First-principles data

Ta₃MoSe₆ (R3, no. 146) by PET-OMAD-S (machine-learned potential) -> isotropic shear modulus μ (Hill approximation) 62.11 GPa, isotropic Young's modulus in the Voigt–Reuss–Hill (VRH) scheme 159.6 GPa, C11 161.5 GPa, C12 82.62 GPa, C13 104.8 GPa, C33 234.9 GPa
SnGe (P63mc) by r2SCAN -> isotropic shear modulus μ (Hill approximation) 34.57 GPa, isotropic Young's modulus in the Voigt–Reuss–Hill (VRH) scheme 85.84 GPa, structural energy difference relative to the Pmma form -24.84 meV per atom, Voigt-Reuss-Hill Poisson ratio ν_VRH 0.241, Vickers hardness (empirical model) 5.220 GPa, polycrystalline longitudinal sound velocity 4.287 km s⁻¹
LaAs (P6₃/mmc, no. 194), initially NiAs-type by SevenNet-0 (machine-learned potential) -> isotropic shear modulus μ (Hill approximation) 25.35 GPa, isotropic Young's modulus in the Voigt–Reuss–Hill (VRH) scheme 66.46 GPa, relative energy (rocksalt phase = 0) 120.0 meV per atom
LiPd2Sn (Fm-3m) by MACE-MPA-0 (machine-learned potential) -> isotropic shear modulus μ (Hill approximation) 28.65 GPa, isotropic Young's modulus in the Voigt–Reuss–Hill (VRH) scheme 78.00 GPa, C11 105.6 GPa, C12 87.70 GPa, C44 59.17 GPa, Voigt-Reuss-Hill Poisson ratio ν_VRH 0.361
ordered GaSe₀.₅S₀.₅ (P3̄m1, no. 164) by PET-MAD-S 1.6+D3(BJ) (machine-learned potential) -> isotropic shear modulus μ (Hill approximation) 21.68 GPa, isotropic Young's modulus in the Voigt–Reuss–Hill (VRH) scheme 54.40 GPa, C11 109.9 GPa, C12 31.36 GPa, C13 10.74 GPa, C33 45.49 GPa
hcp Ni (P63/mmc) by MEAM (force field) -> isotropic shear modulus μ (Hill approximation) 94.93 GPa, isotropic Young's modulus in the Voigt–Reuss–Hill (VRH) scheme 243.6 GPa, energy relative to fcc 20.68 meV per atom, Voigt-Reuss-Hill Poisson ratio ν_VRH 0.283, polycrystalline longitudinal sound velocity 5.933 km s⁻¹, S-wave velocity of the polycrystalline material 3.264 km s⁻¹ [expt.: Ni (Fm-3m): shear modulus 76 GPa (typical value), longitudinal speed of sound 5700 m/s (293 K), transverse speed of sound 2.96 km/s (polycrystal, 293 K); Ni (fcc, Fm-3m): Young's modulus 200 GPa, Poisson's ratio 0.312]
Na₃AsS₄ (I4̄3m, no. 217) by LDA -> isotropic shear modulus μ (Hill approximation) 12.20 GPa, isotropic Young's modulus in the Voigt–Reuss–Hill (VRH) scheme 32.41 GPa, C11 57.09 GPa, C12 18.55 GPa, C44 8.91 GPa
Co₉PtNi₂ (P4/mmm, no. 123) by EAM (force field) -> isotropic shear modulus μ (Hill approximation) 61.59 GPa, isotropic Young's modulus in the Voigt–Reuss–Hill (VRH) scheme 165.9 GPa, C11 221.7 GPa, C12 158.8 GPa, C13 159.9 GPa, C33 219.1 GPa
ordered MgSn₀.₅Si₀.₅O₃ (R3, no. 146) by SevenNet-0+D3(BJ) (machine-learned potential) -> isotropic shear modulus μ (Hill approximation) 83.85 GPa, isotropic Young's modulus in the Voigt–Reuss–Hill (VRH) scheme 215.1 GPa, C11 333.5 GPa, C12 143.8 GPa, C13 81.45 GPa, C33 240.3 GPa
ordered SrHf₀.₅Ti₀.₅O₃ (Amm2, no. 38) by PBEsol -> isotropic shear modulus μ (Hill approximation) 84.81 GPa, isotropic Young's modulus in the Voigt–Reuss–Hill (VRH) scheme 214.6 GPa, Voigt-Reuss-Hill Poisson ratio ν_VRH 0.265, polycrystalline longitudinal sound velocity 6.448 km s⁻¹, S-wave velocity of the polycrystalline material 3.645 km s⁻¹
AgNiCu₂Al₄ (Pmmm, no. 47) by PET-OMat-S (machine-learned potential) -> isotropic shear modulus μ (Hill approximation) 33.36 GPa, isotropic Young's modulus in the Voigt–Reuss–Hill (VRH) scheme 91.48 GPa
ordered InSe₀.₂₅S₀.₇₅ (Pm, no. 6) by PET-OMAD-S+D3(BJ) (machine-learned potential) -> isotropic shear modulus μ (Hill approximation) 20.82 GPa, isotropic Young's modulus in the Voigt–Reuss–Hill (VRH) scheme 54.58 GPa, Voigt-Reuss-Hill Poisson ratio ν_VRH 0.311, polycrystalline longitudinal sound velocity 3.567 km s⁻¹, S-wave velocity of the polycrystalline material 1.869 km s⁻¹, Θ_D (elastic) 221.8 K